Crystal	System	Functional	Remark	Bond-averaged Cl-Zr ICOHP for added Cl atoms with Zr coordination number 1 [eV]	Average Cl–Zr ICOBI of added Cl atoms coordinated to 1 Zr
initially bare monoclinic ZrO<sub>2</sub> (-111) surface at a HCl coverage of 5.3 nm⁻²	1.33 nm² supercell	r²SCAN+rVV10	a rebuilt layer, which a real surface needn't reach; from a provisional projection	-3.56	0.59